Cs2SrZn2Se4 (C2/m); DFT (r2SCAN); average electronic part of the relative permittivity: 4.536; zero-frequency electronic refractive index (directional average): 2.130